Crystal	Space group	Case	Functional	Remark	Result	measured
Sn3Bi6SbAs2	C2/m	-	DFT (r2SCAN)	-	enthalpy of formation 0.12 eV/atom	-
VTiAs	No. 129	-	r2SCAN+D3(BJ)+SOC	-	density of states within about 0.2 eV of the Fermi energy 0.727 states/eV per atom	-
WTa2TiN4	No. 156	-	DFT-PBEsol	-	calculated energy band gap 0.00 eV	-
TiAlSiN (11-20)	No. 186	5.7 Å film	DFT-PBEsol	doubtful: a label or description may not fit the structure that was computed	work function Φ 3.76 eV	-
V2PtTe6	No. 12	nanosheet, 2 layers	HSE06+D3(BJ)	-	density of states within about 0.2 eV of the Fermi energy 0.254 states/eV per atom; spin polarization around the Fermi energy 9.36 %; highest spin magnetic moment among all atomic sites 1.925 Bohr magnetons	-
RuRh2Ga3	P4/mmm	-	MS1	-	density of states within about 0.2 eV of the Fermi energy 0.268 states/eV per atom	-
Mg2PtSn	P4/mmm	-	DFT (r2SCAN)	doubtful	density of states within about 0.2 eV of the Fermi energy 0.291 states/eV per atom	-
CsCrVCl6	P312	neutral Li interstitial, 27-atom cell	DFT (r2SCAN)	-	largest host-atom relaxation distance 0.132 Å	-
Pd2SrBaP2	No. 164	Se dopant on a P site (SeP), 1 in 8	DFT (LDA)	doubtful: it includes the strain energy of another functional's geometry	substitution energy E_sub -0.80 eV	-
Mo8W3Nb (010)	No. 65	14.1 Å film	BEEF-vdW	-	density of states within about 0.2 eV of the Fermi energy 0.736 states/eV per atom	-
chalcopyrite-type zinc silicon phosphide	-	W dopant on a Si site (WSi), 1 in 8	hybrid DFT (HSE06)	-	calculated max. energy gap near E_F 0.708 eV; calculated gap between the highest occupied and lowest unoccupied levels 0.708 eV; total spin moment per cell 2 Bohr magnetons; highest spin magnetic moment among all atomic sites 1.317 Bohr magnetons	undoped ZnSiP2 (I-42d): band gap = 2.13 eV (77 K, pseudodirect or indirect, weak, E perpendicular to c, possibly defect-related, absorption)
Hg4BeMgS6	No. 8	-	hybrid DFT (HSE06)	-	enthalpy of formation -0.57 eV/atom	-